Calculated properties

Crystal & Case & Functional & Remark & Vertical distance above the highest heavy atom of the adsorbate-free surface [Å] \\
\hline
α-cristobalite SiO2(101) with 4.9 single silanols per nm² & Cl atom (in Cl4H2NSi2; bonded to Si; Cl-Si 2.03 Å; one of 3 alike) of the adsorbed product of the step O-Si(SiCl3)Cl2* + NH3 → O-Si(SiCl3)Cl(NH2)* + HCl (earlier: Si2Cl6 binds at O-H and loses Cl as HCl; SiCl3 = trichlorosilyl), coverage 0.61 per nm² & r2SCAN+rVV10 & the product may have lower forms & 4.4 \\